r2SCAN+rVV10 predicts that Pt(MeCp)Me3 adsorbed on bare Si0.5Ge0.5(100), with buckled dimers (p(2×2)) (coverage 0.82 per nm², intact) (remark: partly dissociated, with a bond stretched by over 18%; one random arrangement of the alloy; at best metastable, as a reacted form is lower in r2SCAN+rVV10) has a largest change in C-C bond length on adsorption of -0.055 Å and a largest Δd(C-H) on adsorption of 0.016 Å.
r2SCAN+rVV10 predicts that RuCp2 adsorbed on bare TiN(111), ending in Ti (intact molecule, surface coverage 1.08 nm^-2) (remark: partly dissociated, with a bond stretched by over 18%; may include a change of the slab's magnetic state; the slab's magnetism is unchecked; the slab's magnetism is probably much exaggerated; at best metastable, as a reacted form is lower in r2SCAN+rVV10) has a largest change in C-C bond length on adsorption of 0.139 Å and a largest Δd(C-H) on adsorption of 0.071 Å.